DFT results

Within HSE06, MgN4Si2Zn (Pc) (remark: doubtful: it includes the strain energy of another functional's geometry) is found to have an E_mix (ref. MgSiN2 and ZnSiN2, both Pna21) of -3.762 meV/atom.